## orthorhombic PtNiSi₂ (010) [No. 31], d_slab = 10.8 Å
PW91 results
electronic density of states near the Fermi level (within about 0.2 eV): 0.339 states/eV per atom

## Pt3Au [C2/c], (001) surface, 9.1 Å film
PBE results
electronic density of states near the Fermi level (within about 0.2 eV): 1.315 states/eV per atom

## Co [Fd-3m]
LDA results
electronic density of states near the Fermi level (within about 0.2 eV): 1.381 states/eV per atom
DOS spin polarization near E_F: -69.73 %
highest spin magnetic moment among all atomic sites: 1.753 μB
measured: Co (P63/mmc): ordered moment = 1.72 μB (for Co, 0 K, neutron diffraction)

## cubic MgAg₂Al (110) [No. 225], d_slab = 4.6 Å
PBE+D3 results
electronic density of states near the Fermi level (within about 0.2 eV): 0.289 states/eV per atom

## rhombohedral NiSnSb₂ (11-20) [No. 160], d_slab = 4.2 Å
PBE results
electronic density of states near the Fermi level (within about 0.2 eV): 1.032 states/eV per atom

## titanium(II) sulfide, thin (10-10)-oriented layer, around 8 angstroms thick, outermost sulfur swapped out for selenium
PBE results
electronic density of states near the Fermi level (within about 0.2 eV): 0.913 states/eV per atom
DOS spin polarization near E_F: 20.05 %
highest spin magnetic moment among all atomic sites: 0.574 μB

## alpha-molybdenum diboride (11-20) [No. 191], d_slab = 7.6 Å
LDA results
electronic density of states near the Fermi level (within about 0.2 eV): 0.650 states/eV per atom

## Ge [Ia-3]
PW91 results
electronic density of states near the Fermi level (within about 0.2 eV): 0.182 states/eV per atom

## VPt₂, thin (001)-oriented layer, around 13 angstroms thick, outermost platinum swapped out for nickel
vdW-DF results
electronic density of states near the Fermi level (within about 0.2 eV): 1.199 states/eV per atom
DOS spin polarization near E_F: 4.13 %
highest spin magnetic moment among all atomic sites: 0.702 μB

## Sr₂AuC, thin (001)-oriented layer, around 10 angstroms thick, outermost gold swapped out for mercury
r2SCAN+D3(BJ) results
electronic density of states near the Fermi level (within about 0.2 eV): 1.041 states/eV per atom

## trigonal Zr₂NbN₃ (10-10) [No. 164], d_slab = 11.0 Å
PBEsol results
electronic density of states near the Fermi level (within about 0.2 eV): 0.456 states/eV per atom

## trigonal Mo₂Co₂NiSi₄ (11-20) [No. 156], d_slab = 7.5 Å
PBEsol results
electronic density of states near the Fermi level (within about 0.2 eV): 0.715 states/eV per atom

## tetragonal titanium diantimonide (101) [No. 140], d_slab = 6.6 Å
PBE results
electronic density of states near the Fermi level (within about 0.2 eV): 0.695 states/eV per atom

## trigonal ZrTiNbN₃ [No. 156]
PBEsol results
electronic density of states near the Fermi level (within about 0.2 eV): 0.395 states/eV per atom

## palladium monotelluride, thin (11-20)-oriented layer, around 10 angstroms thick, outermost palladium swapped out for nickel
PBE results
electronic density of states near the Fermi level (within about 0.2 eV): 0.611 states/eV per atom

## RuNiSi4 [P4/mmm], (101) surface, 12.7 Å film
r2SCAN+rVV10 results
remark: doubtful: the cells may differ in a second way, such as a distortion that only some of them made, so their differences needn't come from the stated change
electronic density of states near the Fermi level (within about 0.2 eV): 0.285 states/eV per atom

## Ta3Ge2Si4 [C2], (001) surface, 6.7 Å film
r2SCAN+rVV10 results
electronic density of states near the Fermi level (within about 0.2 eV): 0.748 states/eV per atom

## RuZnB4 [Pmm2]
PBEsol results
electronic density of states near the Fermi level (within about 0.2 eV): 0.378 states/eV per atom

## cubic LiMgPtSn (110) [No. 216], d_slab = 9.1 Å
PBEsol results
electronic density of states near the Fermi level (within about 0.2 eV): 0.329 states/eV per atom

## AlCu, thin (110)-oriented layer, around 8 angstroms thick, outermost aluminum swapped out for iridium
PBEsol results
electronic density of states near the Fermi level (within about 0.2 eV): 0.499 states/eV per atom

## PtPdCo2 [Pmmm]
RPBE results
electronic density of states near the Fermi level (within about 0.2 eV): 1.185 states/eV per atom
DOS spin polarization near E_F: -70.77 %
highest spin magnetic moment among all atomic sites: 1.936 μB

## NiSi2 [Fm-3m], (111) surface, 15.6 Å film
LDA results
electronic density of states near the Fermi level (within about 0.2 eV): 0.315 states/eV per atom

## α-iron
PBE results
electronic density of states near the Fermi level (within about 0.2 eV): 0.929 states/eV per atom
mean magnitude of the group velocity on the Fermi surface: 4.208 10⁵ m/s
DOS spin polarization near E_F: 45.61 %
highest spin magnetic moment among all atomic sites: 2.143 μB
measured: ordered moment = 2.2 μB (bcc, for Fe, 0 K, neutron diffraction)

## NiAl [P213], (001) surface, 9.3 Å film
PBE results
electronic density of states near the Fermi level (within about 0.2 eV): 0.370 states/eV per atom

## beta-tungsten monoboride (001) [No. 63], d_slab = 7.8 Å
PBE results
electronic density of states near the Fermi level (within about 0.2 eV): 0.609 states/eV per atom

## Hf2P3I3 [Pm]
PBE results
electronic density of states near the Fermi level (within about 0.2 eV): 0.176 states/eV per atom

## orthorhombic WMoTe₄ [No. 31], ultrathin sheet, 3-layer stack
r2SCAN+SOC results
electronic density of states near the Fermi level (within about 0.2 eV): 0.193 states/eV per atom

## beta-tin (110) [No. 141], d_slab = 6.2 Å
LDA results
remark: doubtful
electronic density of states near the Fermi level (within about 0.2 eV): 0.960 states/eV per atom

## rhombohedral PbGeCTe [No. 160], ultrathin sheet, layer number N = 1
rev-vdW-DF2 results
electronic density of states near the Fermi level (within about 0.2 eV): 0.233 states/eV per atom

## orthorhombic AuCuSn₈ (010) [No. 21], d_slab = 17.7 Å
PBE results
electronic density of states near the Fermi level (within about 0.2 eV): 0.514 states/eV per atom

## nickel(II) selenide, thin (11-20)-oriented layer, around 10 angstroms thick, outermost selenium swapped out for tellurium
PBE+D2 results
electronic density of states near the Fermi level (within about 0.2 eV): 0.519 states/eV per atom

## orthorhombic MoReS₄ [No. 51], ultrathin sheet, 3-layer stack
rev-vdW-DF2 results
electronic density of states near the Fermi level (within about 0.2 eV): 0.495 states/eV per atom